DFT results

Crystal; Space group; System; Functional; Remark; Result
O vacancy with added 2 H near the interface of HfO2 on Si(001); -; 0.3 Å into the amorphous HfO2 from interface 1, the upper (001) face of Si against HfO2; HSE; "one site in one model; the passivant doesn't stay bonded at the defect; its depth differs with its charge; this method missed its lab check"; energy of the +2/0 charge transition level above the valence-band maximum of silicon 0.70 eV
surface reaction CH3C(CH2)OH_ads → CH3C(CH)OH_ads + H_ads on single-crystal Ru(10-11); -; -; harmonic transition-state theory on rev-vdW-DF2; this method missed its lab check on barriers; "log10(kf/s⁻¹) at 200 °C 10.6; log10(kf/s⁻¹) at 300 °C 11.1; log10(kf/s⁻¹) at 400 °C 11.4; log10 of the reverse rate coefficient in s⁻¹ per surface site at 300 °C, for unit coverages of the reacting species 5.8; base-10 logarithm of the reactive sticking coefficient at 300 °C 0.0"
monoclinic ZrO2; P21/c; Sn on Zr's site; r²SCAN; -; "Bader charge on Sn for defect charge state q = 0 2.59 e; Bader charge on Sn for defect charge state q = -2 1.56 e"
substitutional N on the O site in amorphous Ga-Zn-O (Ga:Zn = 5:1); -; at an O site originally bonded to Ga at 1.83 Å, Ga at 1.84 Å, Ga at 1.92 Å; r²SCAN; "a learned potential made the glass; not checked against measurements, and a related check on crystals missed; the RPA puts such levels lower in energy; one site in one model"; (+1/-1) transition level below the conduction band 1.73 eV
the gas-phase reaction Se(nPr)2 → SeH(nPr) + propene; -; -; PBE0-D3(BJ); not checked against measurements; "one-step enthalpic barrier at 298 K 267.0 kJ/mol; one-step activation entropy at 298 K and 1 bar 11 J/(mol K)"
adsorbate-free monoclinic HfO2(001) surface; -; ordered monolayer of the carboxylic acid C5H10O2 (R-COOH → RCOO* + H*, R = butyl, H* on a surface anion), 3.79 molecules per nm², 1 per cell; BEEF-vdW on rev-vdW-DF2 geometries; "this kind of calculation missed its lab check; such changes were mostly too negative; includes a rearrangement of the surface"; work function shift ΔΦ on coating (vacuum-level step, excluding band bending) -1.77 eV
RuAl (CsCl structure) Σ3 (112)[1-10] STGB containing Cl substituted for Ru; -; 1.15 solute atoms per nm²; RPBE; not checked against measurements; most-stable-site segregation energy, bulk RuAl same-site reference, negative when bound -0.83 eV
Al2O3 on cation-terminated In0.5Ga0.5As(001); -; model's 20 Ga atoms bonded to four As in the In0.5Ga0.5As in a stack; PBEsol on HSE06 geometries; "atoms' shifts narrowly missed their lab check; one small model of the interface; the alloy is an ordered stand-in"; "average Ga 2p binding-energy shift in the initial-state approximation, referenced to the mean of the gallium atoms inside the In0.5Ga0.5As 0.00 eV; minimum Ga 2p binding-energy shift in the initial-state approximation, referenced to the mean line inside the In0.5Ga0.5As -0.09 eV; top of the range of initial-state Ga 2p core-level shifts referenced to the average line inside the In0.5Ga0.5As 0.07 eV"